Simulation summary

calcium tin fluoride CaSnF6 (No. 148) by DFT-HSE06 -> theoretical least direct gap 8.15 eV
SbAsTe3 (Cmc21) by DFT-HSE06 -> theoretical least direct gap 0.46 eV, theoretical band gap with spin-orbit coupling 0.23 eV
CdIn2GeN4 (I-42m) by r²SCAN+rVV10 -> density 6.88 g/cm³, energy above competing phases 12 meV/atom, cohesive energy 3.88 eV/atom
φ-Mn3Al10, (0001) facet by DFT-r2SCAN -> adsorption energy of F by r2SCAN -2.121 eV
magnesium zinc sulfide MgZn2S3 (No. 36) by DFT-HSE06 -> theoretical least direct gap 3.84 eV
LiMoO2(AsO4) (No. 33) by DFT-r2SCAN -> density 4.43 g/cm³, energy above competing phases 18 meV/atom, cohesive energy 4.87 eV/atom [experiment: density = 4.43 g/cm³ (X-ray density)]
Cu2GeTeS2 (Imm2) by DFT-r2SCAN -> theoretical band gap 0.33 eV
gadolinium tungsten oxide Gd2W4O15 (No. 14) by r²SCAN+U (remark: the magnetic order is undecided) -> largest atomic moment 6.87 μB, magnetisation 0.00 T, lead of parallel spins over the best other order 0.0 meV per magnetic atom